Q: What does r²SCAN give for polar orthorhombic (Pca21) ZrO₂ with Sn on 25% of the cation sites (cell relaxed to zero stress, single Zr₂₄Sn₈O₆₄ SQS, lowest-energy polarization inversion path found with no imposed uniformity, 32 f.u.) (remark: not checked against measurements; its saddle is one of uniform reversal)?
A: The barrier height for polarization switching is 1.1 meV per formula unit.

Q: What does LDA give for wurtzite Al0.67Sc0.33N with Be on 12.5% of the cation sites and compensating vacancies on 4.17% of the N sites (stress-free, one quasi-random Al26Sc16Be6N46 cell, lowest unconstrained path found for polarization reversal in 48 formula units) (remark: not checked against measurements)?
A: The barrier height for polarization switching is 41.3 meV per formula unit.

Task: estimate the LDA result for wurtzite AlN with 41.7% Sc on the cation sublattice (cell relaxed to zero stress, single Al₂₈Sc₂₀N₄₈ SQS, lowest-energy polarization inversion path found with no imposed uniformity, 48 f.u.) (remark: not checked against measurements; its saddle is one of uniform reversal).
Answer: barrier height for polarization switching 8.1 meV per formula unit

Q: What does GGA-PBEsol give for polar orthorhombic (Pca21) HfO₂ with Si on 6.25% of the cation sites (biaxially strained (+1%) (111) film, single Hf₃₀Si₂O₆₄ SQS, coherent polarization reversal through the tetragonal structure) (remark: not checked against measurements; the tetragonal structure is distorted)?
A: The barrier height for polarization switching is 22.8 meV per formula unit, the ΔE(reversed − initial), same dopant site occupancy is 8.8 meV per formula unit and the switched charge density along c divided by two (Ps) is 36.9 μC/cm2.

Q: What does LDA give for wurtzite GaN with B on 16.7% of the cation sites ((0001) film at +1% biaxial strain, one quasi-random Ga40B8N48 cell, lowest unconstrained path found for polarization reversal in 48 formula units) (remark: not checked against measurements)?
A: The barrier height for polarization switching is 103.9 meV per formula unit.

Task: estimate the GGA-PBEsol result for polar orthorhombic (Pca21) Hf₀.₅Zr₀.₅O₂ with Ti on 6.25% of the cation sites (biaxially strained (-1%) (111) film, single Hf₁₅Zr₁₅Ti₂O₆₄ SQS, coherent polarization reversal through the tetragonal structure) (remark: not checked against measurements).
Answer: barrier height for polarization switching 54.8 meV per formula unit, ΔE(reversed − initial), same dopant site occupancy 0.9 meV per formula unit and switched charge density along c divided by two (Ps) 56.8 μC/cm2

Q: What does LDA give for Gd,Nb-codoped polar orthorhombic Hf₀.₅Zr₀.₅O₂ (Pca2₁) with 12.5% Gd and 12.5% Nb on the cation sites (unstressed, a single quasi-random Hf₁₂Zr₁₂Gd₄Nb₄O₆₄ supercell, uniform P reversal in which polar and spacer layers trade places) (remark: not checked against measurements)?
A: The barrier height for polarization switching is 31.0 meV per formula unit, the ΔE(reversed − initial), same dopant site occupancy is -8.4 meV per formula unit and the switched charge density along c divided by two (Ps) is 55.6 μC/cm2.

Q: What does r2SCAN+rVV10 give for polar orthorhombic (space group No. 29) ZrO₂ co-substituted with Al (12.5% of cation sites) and Ti (6.25% of cation sites) plus compensating O-site vacancies (3.12% of O sites) (unstressed, a single quasi-random Zr₂₆Al₄Ti₂O₆₂ supercell, uniform P reversal in which polar and spacer layers trade places) (remark: not checked against measurements)?
A: The barrier height for polarization switching is 20.9 meV per formula unit, the ΔE(reversed − initial), same dopant site occupancy is 1.2 meV per formula unit and the switched charge density along c divided by two (Ps) is 39.5 μC/cm2.

Task: estimate the HSE06 on r2SCAN+rVV10 geometries result for wurtzite AlN with Er on 16.7% of the cation sites (stress-free, one quasi-random Al40Er8N48 cell, uniform polarization reversal through the layered hexagonal structure) (remark: not checked against measurements).
Answer: barrier height for polarization switching 229.3 meV per formula unit

Q: What does LDA give for polar orthorhombic (Pca21) HfO2 with Te on 12.5% of the cation sites (stress-free, one quasi-random Hf28Te4O64 cell, uniform polarization reversal with the polar and spacer layers swapping roles) (remark: not checked against measurements)?
A: The barrier height for polarization switching is 137.3 meV per formula unit, the ΔE(reversed − initial), same dopant site occupancy is 6.6 meV per formula unit and the switched charge density along c divided by two (Ps) is 47.4 μC/cm2.

Q: What does HSE06 on r2SCAN+rVV10 geometries give for Y,Ta-codoped polar orthorhombic Hf₀.₅Zr₀.₅O₂ (Pca2₁) with 6.25% Y and 6.25% Ta on the cation sites (cell relaxed to zero stress, single Hf₁₄Zr₁₄Y₂Ta₂O₆₄ SQS, lowest-energy polarization inversion path found with no imposed uniformity, 32 f.u.) (remark: not checked against measurements)?
A: The barrier height for polarization switching is 44.7 meV per formula unit.

Task: estimate the r²SCAN result for polar orthorhombic (Pca21) Hf₀.₅Zr₀.₅O₂ with Ge on 6.25% of the cation sites ((111) layer, -2% biaxial strain, one quasi-random Hf₁₅Zr₁₅Ge₂O₆₄ structure, lowest polarization-inversion path found with no constraint on the path, 32 formula units) (remark: not checked against measurements; the path passes a structure below both polar states).
Answer: barrier height for polarization switching 0.3 meV per formula unit

Task: estimate the HSE06 on r2SCAN+rVV10 geometries result for In,Nb-codoped polar orthorhombic ZrO₂ (Pca2₁) with 3.12% In and 3.12% Nb on the cation sites (cell relaxed to zero stress, single Zr₃₀InNbO₆₄ SQS, lowest-energy polarization inversion path found with no imposed uniformity, 32 f.u.) (remark: not checked against measurements).
Answer: barrier height for polarization switching 35.2 meV per formula unit

Task: estimate the r²SCAN result for Gd- and F-doped o-Hf₀.₅Zr₀.₅O₂ (Pca2₁), Gd on 6.25% of cation sites and F on 3.12% of anion sites (zero pressure, single Hf₁₅Zr₁₅Gd₂O₆₂F₂ SQS realization, uniform (no nucleation or domain walls) switching via Pbcm with through-plane O displacement past the cations) (remark: not checked against measurements).
Answer: barrier height for polarization switching 150.5 meV per formula unit, ΔE(reversed − initial), same dopant site occupancy 0.9 meV per formula unit and switched charge density along c divided by two (Ps) 66.3 μC/cm2

Q: What does HSE06 on r2SCAN+rVV10 geometries give for Al-doped ferroelectric HfO₂ (Pca21, 12.5% cation substitution, 3.12% of O sites vacant for charge compensation) with dopants filling adjacent (001) cation planes one after another (stress-free Hf₂₈Al₄O₆₂ supercell, uniform polarization switching with interchange of the polar and nonpolar layers) (remark: not checked against measurements)?
A: The barrier height for polarization switching is 43.0 meV per formula unit.

Q: What does LDA give for wurtzite Al0.75Sc0.25N with Gd on 16.7% of the cation sites (stress-free, one quasi-random Al28Sc12Gd8N48 cell, lowest unconstrained path found for polarization reversal in 48 formula units) (remark: not checked against measurements)?
A: The barrier height for polarization switching is 47.5 meV per formula unit.

Q: What does GGA-PBEsol give for wurtzite Al₀.₆₇Sc₀.₃₃N with 8.33% La on the cation sublattice ((0001) layer, -2% biaxial strain, one quasi-random Al₂₈Sc₁₆La₄N₄₈ structure, lowest polarization-inversion path found with no constraint on the path, 48 formula units) (remark: not checked against measurements)?
A: The barrier height for polarization switching is 59.0 meV per formula unit.

Task: estimate the HSE06 on r2SCAN+rVV10 geometries result for polar orthorhombic Hf₀.₅Zr₀.₅O₂ (space group 29) with cation-site B at 6.25% and compensating O vacancies on 1.56% of the O sublattice (zero stress, one Hf₁₅Zr₁₅B₂O₆₃ SQS supercell, coherent switching path through the t-phase) (remark: not checked against measurements; the tetragonal structure is distorted).
Answer: barrier height for polarization switching 89.4 meV per formula unit

Task: estimate the LDA result for wurtzite AlN with 33.3% Sc on the cation sublattice (+2% biaxially strained (0001) film, disorder represented by a single Al₃₂Sc₁₆N₄₈ SQS, concerted polarization flip through the flat-layered hexagonal structure) (remark: not checked against measurements).
Answer: barrier height for polarization switching 66.2 meV per formula unit and ΔE(reversed − initial), same dopant site occupancy 1.4 meV per formula unit

Task: estimate the HSE06 on r2SCAN+rVV10 geometries result for wurtzite GaN with 8.33% Gd on the cation sublattice ((0001) layer, -2% biaxial strain, one quasi-random Ga₄₄Gd₄N₄₈ structure, lowest polarization-inversion path found with no constraint on the path, 48 formula units) (remark: not checked against measurements).
Answer: barrier height for polarization switching 95.0 meV per formula unit

Task: estimate the r2SCAN+rVV10 result for polar orthorhombic Hf₀.₅Zr₀.₅O₂ (space group 29) with cation-site Mg at 3.12% and compensating O vacancies on 1.56% of the O sublattice ((111) layer, -3% biaxial strain, one quasi-random Zr₁₆Hf₁₅MgO₆₃ structure, lowest polarization-inversion path found with no constraint on the path, 32 formula units) (remark: not checked against measurements; the path passes a structure below both polar states).
Answer: barrier height for polarization switching 20.5 meV per formula unit

Task: estimate the GGA-PBEsol result for wurtzite AlN with Be on 4.17% of the cation sites and Hf on 4.17% of the cation sites (stress-free, one quasi-random Al44Be2Hf2N48 cell, lowest unconstrained path found for polarization reversal in 48 formula units) (remark: not checked against measurements).
Answer: barrier height for polarization switching 81.5 meV per formula unit

Task: estimate the LDA result for wurtzite GaN with 16.7% Lu on the cation sublattice (+3% biaxially strained (0001) film, disorder represented by a single Ga₄₀Lu₈N₄₈ SQS, concerted polarization flip through the flat-layered hexagonal structure) (remark: not checked against measurements).
Answer: barrier height for polarization switching 307.3 meV per formula unit, ΔE(reversed − initial), same dopant site occupancy 0.3 meV per formula unit and switched charge density along c divided by two (Ps) 111.8 μC/cm2

Q: What does GGA-PBEsol give for polar o-phase HfO₂ (Pca2_1) doped with Al on 6.25% of cation sites, with 1.56% of the O sites vacant for charge compensation and a further 1.56% vacant uncompensated (zero stress, one Hf₃₀Al₂O₆₂ SQS supercell, coherent switching path through the t-phase) (remark: not checked against measurements; the tetragonal structure is distorted)?
A: The barrier height for polarization switching is 75.4 meV per formula unit, the ΔE(reversed − initial), same dopant site occupancy is 53.4 meV per formula unit and the switched charge density along c divided by two (Ps) is 52.1 μC/cm2.